RPA@r2SCAN predicts that Ti6TlSnC2 in Fm-3m has a Ti3SnC–Ti3TlC mixing energy (Pm-3m endmembers as reference) of -8.221 meV per atom.